Simulation summary

We ran r2SCAN on Hf1 In1 Ir2 (space group I4/mmm, no. 139) and found that its states at Fermi level with spin-orbit coupling is 0.22 per eV per atom.

When Ir3 Th7 (space group P6₃mc, no. 186) is calculated with r2SCAN, the states at Fermi level with spin-orbit coupling is 1.07 per eV per atom.

When Bi1 Cl8 Rb1 Sn2 (space group P1̄, no. 2) is calculated with r2SCAN+rVV10, the energy above hull is 57 meV/atom, the cohesive energy is 3.11 eV/atom, the density is 3.62 g/cm³ and the formation energy with spin-orbit coupling is -1.336 eV/atom.

When Ag1 Ti2 Zn1 (space group P4mm, no. 99) is calculated with r2SCAN, the field gradient Vzz (Ag) is -1.00 ×10²¹ V/m², the field gradient's asymmetry (Ag) is 0.00, the field gradient Vzz (Zn) is -0.56 ×10²¹ V/m², the field gradient's asymmetry (Zn) is 0.00, the quadrupole coupling size (Zn) is 1.66 MHz and the highest NQR line (Zn) is 0.498 MHz.